r²SCAN gives CaLa₂GeN (P4/mmm) a number of electrons in occupied 5d states per La atom of 1.9, a normalized first moment of the occupied La 5d projected density of states about EF of -2.36 eV, a number of electrons in occupied 4f states per La atom of 0.2, a normalized first moment of the occupied La 4f projected density of states about EF of -2.31 eV, a number of electrons in occupied 4s states per Ge atom of 1.5 and a normalized first moment of the occupied Ge 4s projected density of states about EF of -8.12 eV. r²SCAN gives SrPt₄B (P6/mmm) a resistivity–mean free path product along the worst axis of 20.3 ×10⁻¹⁶ Ω m². r2SCAN+rVV10 shifted to the HSE06 gap gives C₁₂H₇Cl₃ (Cc) a zero-frequency electronic refractive index of 1.87, an ε∞ of 3.49, a n at 589 nm of 1.93, a long-wavelength Δn of 0.355, an optical birefringence at 589 nm of 0.407 and an Abbe value of 19. r2SCAN+rVV10 gives Ba3O2Cl2 (C2/m) an E_above_hull of 59 meV/atom, a cohesive energy (E_coh) of 5.03 eV atom⁻¹ and a crystallographic density Dx of 4.09 g/cm3. r²SCAN gives Sc₅Fe₂Au (I4/mcm) a heat of formation of -0.24 eV atom⁻¹. r2SCAN+rVV10 gives C₁₂H₁₄N₆Ni (P1̄) a density-of-states mass of conduction electrons of 2.0 m0, a 300 K effective density of conduction-band states NC of 7.3e+19 per cm³, an energy separation to the next conduction band of 0.39 eV, a valence-band hole effective mass of 4.7 m0, a density of states effective mass of holes of 8.2 m0 and an effective density of states in the valence band at 300 K of 5.9e+20 per cm³. r2SCAN+rVV10 predicts that C₂O₂Cl₂ (Pbca) has an average Bader charge of C of 1.28 e, an average Bader charge of O of -1.14 e and an average Bader charge of Cl of -0.14 e. r2SCAN shifted to the HSE06 gap predicts that PbMoO₃(SeO₃) (P1̄) has a zero-frequency electronic refractive index of 2.20, an ε∞ of 4.85, a n at 589 nm of 2.30, a long-wavelength Δn of 0.129, an optical birefringence at 589 nm of 0.156 and an Abbe value of 16. r2SCAN+rVV10 gives C₈H₁₂Br₄Se (P1̄) a VB1–VB2 splitting of 0.00 eV. r2SCAN+rVV10 predicts that C₁₄H₁₆FeN₂O₆ (P2₁/c) has an elastic constant C44 of 9.5 GPa, an elastic constant C55 of 13.8 GPa, an elastic constant C66 of 9.6 GPa, an elastic constant C15 of 15.0 GPa, an elastic constant C25 of 4.1 GPa and an elastic constant C35 of 7.9 GPa. r2SCAN+rVV10 predicts that Rb₂PaCl₄F₂ (C2/m) has a computed band gap of 1.25 eV. r²SCAN predicts that Ba2Ga5Ge (Cmcm) has a resistivity–mean free path product along the worst axis of 48.0 ×10⁻¹⁶ Ω m². r²SCAN predicts that Ti₆GaSn (Amm2) has a DOS at the Fermi level (SOC included) of 0.88 per eV per atom. r²SCAN predicts that Au₃Si (Pmmn) has a heat of formation of 0.04 eV atom⁻¹. r²SCAN gives Y₃Ni₂Rh₂Si₄ (Immm) a plasma frequency of 3.25 eV, an RMS Fermi velocity of 4.08 ×10⁵ m/s, a ρ0λ product of 20.7 ×10⁻¹⁶ Ω m², a lowest free-carrier plasma energy of 2.95 eV, a maximum plasma energy ħω_p of 3.67 eV and a ρ × λ (best axis) of 15.5 ×10⁻¹⁶ Ω m². r²SCAN predicts that CoPd₃ (R3̄m) has a PDOS(EF) of cobalt 3d orbitals per eV per atom of Co of 1.19 and a PDOS(EF) of palladium 4d orbitals per eV per atom of Pd of 0.61.